DFT results

| formula | space group | method | Im ε$_{inter}$ at ħω = 3 eV | Im ε$_{inter}$ at ħω = 5 eV |
|---|---|---|---|---|
| BaRhSn | P21/c | r2SCAN | 8.9 | 5.1 |
| RuRh5Al6 | Immm | r2SCAN | 12 | 5.1 |